* hexagonal CaNi5 [P6/mmm]: DFT-PBEsol volume 13.2 Å³/atom
* monoclinic BaCuSe3Sn [P21/m]: hybrid DFT (HSE06) (remark: doubtful: it includes the strain energy of another functional's geometry) energy of formation -0.96 eV/atom
* tetragonal Au4Mg3Mn [I4/mmm]: BEEF-vdW density of states within about 0.2 eV of the Fermi level 0.344 states/eV per atom, spin polarisation near the Fermi level -12.61 %, largest spin moment on one atom 4.014 μB
* rhombohedral ordered Hg0.6Zn0.4Se [R3m]: DFT-PBEsol volume 26.3 Å³/atom